Relaxed structures from a DFT study of an adlayer of acac on Al-terminated Ni2Al3(10-11)

They can include metastable forms and reference structures, such as a clean host or a free molecule. Learned potentials proposed many of the starting structures, and made any amorphous part.

A slab (Al60C30H42Ni30O12), relaxed in rev-vdW-DF2 with the first 50 atoms held:
174
Lattice="11.7163 0 0 -5.5533 10.3166 0 0 0 30" pbc="T T F"
Al 5.361 1.13 6
Al 1.908 3.193 6
Al -1.546 5.256 6
Al 6.716 7.32 6
Al 3.262 9.383 6
Al 2.685 0.572 6.107
Al 8.154 1.882 6.054
Al -0.769 2.635 6.107
Al 4.7 3.946 6.054
Al 7.493 4.698 6.107
Al 1.246 6.009 6.054
Al 4.039 6.762 6.107
Al -2.208 8.072 6.054
Al 0.585 8.825 6.107
Al 6.055 10.136 6.054
Ni 9.837 0.777 7.418
Ni 6.383 2.841 7.418
Ni 2.929 4.904 7.418
Ni -0.524 6.967 7.418
Ni -3.978 9.031 7.418
Ni 7.162 0.221 7.528
Ni 3.708 2.284 7.528
Ni 0.254 4.348 7.528
Ni -3.2 6.411 7.528
Ni 5.063 8.474 7.528
Al 2.598 0.427 8.839
Al -0.856 2.49 8.839
Al 7.407 4.553 8.839
Al 3.953 6.617 8.839
Al 0.499 8.68 8.839
Al 5.391 1.179 8.892
Al 8.184 1.932 8.946
Al 1.937 3.243 8.892
Al 4.73 3.995 8.946
Al -1.517 5.306 8.892
Al 1.276 6.059 8.946
Al 6.746 7.369 8.892
Al -2.178 8.122 8.946
Al 3.292 9.433 8.892
Al 6.085 10.185 8.946
Ni 7.074 0.074 10.257
Ni 3.62 2.138 10.257
Ni 0.166 4.201 10.257
Ni -3.287 6.264 10.257
Ni 4.975 8.328 10.257
Ni 0.945 1.582 10.366
Ni 9.207 3.645 10.366
Ni 5.753 5.708 10.366
Ni 2.299 7.771 10.366
Ni -1.155 9.835 10.366
Al -0.928 2.399 11.589
Al 1.96 3.33 11.649
Al 4.649 3.9 11.552
Al 2.616 0.377 11.675
Al 5.381 1.259 11.713
Al 8.083 1.778 11.741
Al 1.117 5.955 11.68
Al 3.982 6.67 11.695
Al -2.233 7.96 11.719
Al 3.368 9.494 11.689
Al 6.043 10.008 11.689
Al 7.485 4.683 11.783
Al 6.78 7.415 11.773
Al 0.523 8.738 11.793
Al -1.497 5.308 11.9
Ni 6.433 2.965 12.996
Ni 2.929 5.002 13.032
Ni 0.899 1.456 13.085
Ni 2.225 7.63 13.128
Ni 5.638 5.521 13.17
Ni 9.852 0.829 13.319
Ni -3.885 9.093 13.277
Ni -1.189 9.662 13.271
Ni 8.975 3.551 13.401
Ni -0.551 7.092 13.395
Al -0.752 2.664 14.172
Al 4.457 3.584 14.17
Al 2.785 9.65 14.208
Al 5.889 0.931 14.265
Al 1.885 3.26 14.294
Al 2.874 0.734 14.398
Al 3.984 6.66 14.489
Al 6.787 7.245 14.471
Al 6.079 10.09 14.541
Al 1.35 5.99 14.561
Al -1.535 5.261 14.758
Al -2.307 8.116 14.814
Al 7.027 4.506 14.921
Al 0.516 8.577 14.94
Al 8.399 1.935 15.135
O 5.178 7.916 15.368
O 0.214 4.954 15.52
O 6.581 1.858 15.738
O 2.822 6.165 15.938
O 7.212 6.169 16.042
C 4.561 3.209 16.149
C 1.081 3.842 16.112
O 3.263 1.169 16.181
H -0.603 2.364 16.235
O -5.016 10.153 16.209
C 6.103 3.154 16.276
O -2.246 4.519 16.39
O -2.285 8.453 16.637
H 3.883 9.868 16.649
C 0.319 2.716 16.746
H 4.326 4.149 16.66
C 5.011 8.057 16.731
H 2.927 8.373 16.701
H 0.992 1.858 16.76
C 3.775 2.162 16.818
O 0.76 8.022 16.803
O 8.877 1.812 16.948
C 2.712 5.482 17.122
C 3.836 8.856 17.09
H -0.377 10.263 17.092
H 6.884 0.382 17.165
C 1.885 4.425 17.193
C 6.896 6.543 17.339
H -1.028 6.497 17.438
C -4.924 10.035 17.506
C -1.786 4.514 17.594
C 5.872 7.431 17.596
C 0.53 10.182 17.708
H 10.503 0.715 17.837
H 0.011 2.938 17.774
C 6.404 3.262 17.757
C -2.687 8.816 17.817
C 0.879 8.75 17.893
H 7.448 3.475 17.955
H 0.143 5.311 17.98
C -0.916 5.599 18.056
H 4.61 5.652 18.083
C 9.057 2.252 18.159
H 1.786 3.976 18.181
H 5.83 4.101 18.169
H 3.719 8.946 18.173
C -3.834 9.512 18.176
C 3.52 2.147 18.3
H 6.118 2.36 18.313
C 3.549 5.84 18.296
C 11.337 0.345 18.415
H -2.959 6.4 18.395
H 2.481 1.862 18.517
C 9.618 3.475 18.49
C 7.715 6.108 18.503
H 3.456 6.894 18.579
H 5.929 0.379 18.663
H 7.704 5.032 18.699
H 5.7 7.649 18.651
H 4.149 1.363 18.752
H 3.771 3.098 18.776
H -0.985 7.88 18.819
H 8.5 0.331 18.998
H 0.067 1.182 18.976
C -1.84 8.508 19.03
H -1.069 5.799 19.121
H 3.235 5.235 19.152
C 1.326 8.432 19.178
H 5.425 9.935 19.16
C 8.635 1.369 19.309
H -3.921 9.628 19.259
H 7.33 6.607 19.404
H -1.853 3.644 19.54
H -1.471 9.448 19.471
H 7.675 1.735 19.706
O 1.173 6.117 19.83
H -2.452 8.021 19.804
H 1.419 9.345 19.773
C 1.528 7.286 20.032
H 9.366 1.42 20.128
H 2.885 8.46 21.317
C 2.18 7.618 21.378
H 2.693 6.725 21.755
H 1.398 7.888 22.107

A slab (Al60C30H42Ni30O12), relaxed in rev-vdW-DF2 with the first 50 atoms held:
174
Lattice="11.7163 0 0 -5.5533 10.3166 0 0 0 30" pbc="T T F"
Al 5.361 1.13 6
Al 1.908 3.193 6
Al -1.546 5.256 6
Al 6.716 7.32 6
Al 3.262 9.383 6
Al 2.685 0.572 6.107
Al 8.154 1.882 6.054
Al -0.769 2.635 6.107
Al 4.7 3.946 6.054
Al 7.493 4.698 6.107
Al 1.246 6.009 6.054
Al 4.039 6.762 6.107
Al -2.208 8.072 6.054
Al 0.585 8.825 6.107
Al 6.055 10.136 6.054
Ni 9.837 0.777 7.418
Ni 6.383 2.841 7.418
Ni 2.929 4.904 7.418
Ni -0.524 6.967 7.418
Ni -3.978 9.031 7.418
Ni 7.162 0.221 7.528
Ni 3.708 2.284 7.528
Ni 0.254 4.348 7.528
Ni -3.2 6.411 7.528
Ni 5.063 8.474 7.528
Al 2.598 0.427 8.839
Al -0.856 2.49 8.839
Al 7.407 4.553 8.839
Al 3.953 6.617 8.839
Al 0.499 8.68 8.839
Al 5.391 1.179 8.892
Al 8.184 1.932 8.946
Al 1.937 3.243 8.892
Al 4.73 3.995 8.946
Al -1.517 5.306 8.892
Al 1.276 6.059 8.946
Al 6.746 7.369 8.892
Al -2.178 8.122 8.946
Al 3.292 9.433 8.892
Al 6.085 10.185 8.946
Ni 7.074 0.074 10.257
Ni 3.62 2.138 10.257
Ni 0.166 4.201 10.257
Ni -3.287 6.264 10.257
Ni 4.975 8.328 10.257
Ni 0.945 1.582 10.366
Ni 9.207 3.645 10.366
Ni 5.753 5.708 10.366
Ni 2.299 7.771 10.366
Ni -1.155 9.835 10.366
Al 2.018 3.367 11.633
Al 1.161 5.956 11.614
Al -2.238 7.985 11.647
Al 8.129 1.748 11.667
Al 4.698 3.847 11.652
Al 7.438 4.593 11.72
Al 3.97 6.634 11.697
Al 6.807 7.445 11.701
Al 3.378 9.489 11.681
Al 6.002 10.101 11.684
Al 2.595 0.512 11.777
Al 5.405 1.243 11.762
Al -1.532 5.335 11.8
Al 0.541 8.769 11.798
Al -0.787 2.576 11.87
Ni 9.05 3.431 13.074
Ni 5.697 5.572 13.148
Ni 2.193 7.594 13.104
Ni -1.266 9.71 13.142
Ni 6.526 2.865 13.204
Ni 3.053 4.98 13.214
Ni -0.47 7.016 13.203
Ni -3.978 9.147 13.2
Ni 9.873 0.918 13.421
Ni 0.72 1.353 13.43
Al 1.92 3.196 14.242
Al 2.886 9.55 14.205
Al 5.673 0.826 14.4
Al 4.775 3.8 14.419
Al -1.351 4.922 14.428
Al 1.204 5.796 14.378
Al 6.647 7.334 14.352
Al -2.278 7.979 14.379
Al 4.018 6.922 14.544
Al 5.716 9.69 14.528
Al 2.646 0.501 14.635
Al 7.513 4.645 14.566
Al 8.124 1.833 14.78
Al 0.581 8.238 15.007
O 2.904 2.243 15.436
O -2.772 5.578 15.393
Al -0.411 1.976 15.521
O -1.24 3.584 15.848
C -2.981 6.908 15.944
C 4.232 2.621 15.966
O 1.199 6.759 16.082
C 4.897 1.257 16.247
O 6.749 4.648 16.333
H 2.793 4.817 16.322
C 0.764 5.412 16.331
C 7.232 6.955 16.294
O 4.07 6.967 16.39
O 5.956 9.728 16.368
O -2.602 10.215 16.383
O 0.765 9.244 16.531
O 7.922 1.671 16.664
H 1.636 3.515 16.777
H 5.754 1.451 16.888
C 1.876 4.58 16.861
H 7.077 7.834 16.907
C 3.964 0.425 16.975
C 6.781 5.775 16.961
H -1.124 7.325 16.999
C -1.221 4.253 17.07
H 4.287 4.467 17.165
C -2.199 7.262 17.192
C 4.253 3.381 17.285
C -0.336 5.214 17.256
O 0.14 1.951 17.38
H 8.477 4.293 17.548
H -2.529 8.272 17.451
C 4.084 7.44 17.6
C 5.878 9.292 17.574
C 7.493 1.347 17.835
H 5.182 3.113 17.781
C 1.139 9.259 17.78
H 2.032 4.739 17.935
H 3.434 3.11 17.955
C 9.408 3.952 17.996
H 9.726 0.739 18.128
H 9.306 2.885 18.127
H -2.374 6.604 18.061
C 4.855 8.483 18.101
H 1.417 0.152 18.192
H -0.324 5.707 18.23
H 0.697 7.222 18.255
C 7.31 0.037 18.352
H 7.016 3.377 18.383
C 6.507 5.767 18.436
H 2.326 6.499 18.357
C 3.994 0.316 18.461
H -4.026 8.737 18.55
C -4.705 9.602 18.523
C -0.257 1.955 18.631
H 5.777 5.011 18.742
C 3.357 6.658 18.659
C 0.64 8.201 18.722
H 3.376 1.158 18.841
H 3.803 5.662 18.787
H 6.205 6.754 18.793
H -2.012 9.707 18.834
H 4.998 0.447 18.87
C 7.11 2.405 18.855
H 7.464 5.53 18.934
C 10.242 1.134 19.004
H -2.141 4.428 18.973
H -0.419 8.388 18.951
H 4.824 8.525 19.192
H 6.155 2.14 19.331
H 7.345 0.003 19.446
H 10.53 0.293 19.642
H 9.555 1.724 19.617
H 3.378 7.173 19.627
H -5.049 9.739 19.556
H 7.845 2.475 19.671
C 0.259 2.641 19.722
O 2.629 2.929 19.687
H 1.199 8.206 19.665
C 1.503 3.258 20.096
H -0.455 2.662 20.552
H 1.221 5.319 20.618
C 1.41 4.364 21.14
H 2.36 4.452 21.681
H 0.582 4.212 21.846

A slab (Al60C30H42Ni30O12), relaxed in rev-vdW-DF2 with the first 50 atoms held:
174
Lattice="11.7163 0 0 -5.5533 10.3166 0 0 0 30" pbc="T T F"
Al 5.361 1.13 6
Al 1.908 3.193 6
Al -1.546 5.256 6
Al 6.716 7.32 6
Al 3.262 9.383 6
Al 2.685 0.572 6.107
Al 8.154 1.882 6.054
Al -0.769 2.635 6.107
Al 4.7 3.946 6.054
Al 7.493 4.698 6.107
Al 1.246 6.009 6.054
Al 4.039 6.762 6.107
Al -2.208 8.072 6.054
Al 0.585 8.825 6.107
Al 6.055 10.136 6.054
Ni 9.837 0.777 7.418
Ni 6.383 2.841 7.418
Ni 2.929 4.904 7.418
Ni -0.524 6.967 7.418
Ni -3.978 9.031 7.418
Ni 7.162 0.221 7.528
Ni 3.708 2.284 7.528
Ni 0.254 4.348 7.528
Ni -3.2 6.411 7.528
Ni 5.063 8.474 7.528
Al 2.598 0.427 8.839
Al -0.856 2.49 8.839
Al 7.407 4.553 8.839
Al 3.953 6.617 8.839
Al 0.499 8.68 8.839
Al 5.391 1.179 8.892
Al 8.184 1.932 8.946
Al 1.937 3.243 8.892
Al 4.73 3.995 8.946
Al -1.517 5.306 8.892
Al 1.276 6.059 8.946
Al 6.746 7.369 8.892
Al -2.178 8.122 8.946
Al 3.292 9.433 8.892
Al 6.085 10.185 8.946
Ni 7.074 0.074 10.257
Ni 3.62 2.138 10.257
Ni 0.166 4.201 10.257
Ni -3.287 6.264 10.257
Ni 4.975 8.328 10.257
Ni 0.945 1.582 10.366
Ni 9.207 3.645 10.366
Ni 5.753 5.708 10.366
Ni 2.299 7.771 10.366
Ni -1.155 9.835 10.366
Al 2.018 3.367 11.634
Al 1.162 5.956 11.615
Al -2.238 7.986 11.648
Al 8.129 1.749 11.667
Al 4.698 3.847 11.653
Al 7.438 4.593 11.72
Al 3.97 6.635 11.697
Al 6.808 7.445 11.702
Al 3.378 9.49 11.681
Al 6.003 10.101 11.684
Al 2.595 0.512 11.777
Al 5.406 1.243 11.761
Al -1.532 5.335 11.799
Al 0.541 8.769 11.798
Al -0.786 2.577 11.87
Ni 9.05 3.432 13.073
Ni 5.698 5.573 13.149
Ni 2.194 7.595 13.104
Ni -1.265 9.71 13.142
Ni 6.526 2.866 13.205
Ni 3.054 4.981 13.214
Ni -0.469 7.015 13.204
Ni -3.977 9.148 13.201
Ni 9.875 0.918 13.418
Ni 0.722 1.355 13.431
Al 1.924 3.197 14.243
Al 2.887 9.551 14.205
Al 5.676 0.826 14.399
Al 4.776 3.802 14.422
Al -1.351 4.924 14.426
Al 1.206 5.797 14.379
Al 6.649 7.335 14.353
Al -2.277 7.979 14.38
Al 4.019 6.924 14.543
Al 5.718 9.692 14.528
Al 2.649 0.502 14.636
Al 7.513 4.645 14.566
Al 8.127 1.834 14.778
Al 0.583 8.241 15.008
O 2.907 2.245 15.438
O -2.772 5.578 15.393
Al -0.403 1.978 15.526
O -1.233 3.587 15.845
C -2.98 6.908 15.944
C 4.234 2.624 15.97
O 1.203 6.764 16.083
C 4.902 1.26 16.246
O 6.749 4.648 16.334
H 2.801 4.827 16.327
C 0.771 5.417 16.332
C 7.233 6.956 16.295
O 4.076 6.978 16.389
O 5.969 9.737 16.368
O -2.596 10.217 16.384
O 0.761 9.245 16.535
O 7.929 1.666 16.661
H 1.647 3.523 16.781
H 5.76 1.454 16.884
C 1.884 4.588 16.865
H 7.078 7.834 16.909
C 3.97 0.427 16.975
C 6.781 5.776 16.962
H -1.123 7.325 16.998
C -1.215 4.256 17.067
H 4.291 4.463 17.179
C -2.198 7.262 17.192
C 4.251 3.377 17.293
C -0.33 5.217 17.255
O 0.146 1.959 17.384
H 8.482 4.298 17.546
H -2.526 8.273 17.45
C 4.091 7.452 17.598
C 5.887 9.302 17.574
C 7.501 1.344 17.834
H 5.174 3.102 17.797
C 1.139 9.259 17.782
H 2.038 4.748 17.939
H 3.426 3.107 17.956
C 9.413 3.953 17.992
H 9.735 0.746 18.14
H 9.309 2.885 18.118
H -2.372 6.605 18.061
C 4.863 8.495 18.1
H 1.423 0.164 18.198
H -0.32 5.708 18.23
H 0.696 7.223 18.261
C 7.317 0.035 18.352
H 7.017 3.373 18.373
C 6.507 5.768 18.437
H 2.331 6.513 18.351
C 4 0.32 18.462
H -4.015 8.747 18.546
C -4.697 9.611 18.524
C -0.249 1.967 18.636
H 5.778 5.011 18.744
C 3.36 6.673 18.657
C 0.638 8.203 18.726
H 3.384 1.163 18.842
C 7.118 2.404 18.85
H 3.807 5.678 18.789
H 6.205 6.755 18.794
H -2.006 9.712 18.835
H 5.005 0.45 18.87
H 7.465 5.532 18.935
C 10.253 1.145 19.014
H -2.136 4.425 18.971
H -0.421 8.391 18.952
H 4.831 8.536 19.19
H 6.167 2.137 19.333
H 7.354 0.001 19.446
H 9.567 1.735 19.627
H 3.378 7.191 19.623
H -5.041 9.74 19.558
H 10.543 0.305 19.653
H 7.857 2.483 19.662
C 0.268 2.657 19.724
O 2.639 2.937 19.7
H 1.196 8.21 19.67
C 1.512 3.275 20.099
H -0.446 2.681 20.554
H 1.233 5.34 20.602
C 1.416 4.39 21.133
H 2.363 4.479 21.68
H 0.583 4.245 21.835
